With HSE06//r²SCAN+rVV10, we obtain for the removal of one surface atom as SiCl4(g) on Si(111)(2×2) + 7.8 Cl/nm², adsorbed on the bare adatom–rest-atom surface (cell area 1.53 nm²) (remark: not checked against measurements; a rebuilt layer, which a real surface needn't reach; an upper bound) a removal energy (at the easiest site found, with any ligands taken from the surface) of 3.11 eV.
Calculations on the removal of one surface atom as GeF2(g) on Ge(100)(2×1)-Cl (one Cl atop each dimer atom) with 6.3 F per nm² substituted for Cl (cell area 1.28 nm²) with rev-vdW-DF2//r²SCAN+rVV10 (remark: not checked against measurements; an upper bound) yield a removal energy (at the easiest site found, with any ligands taken from the surface) of 1.84 eV.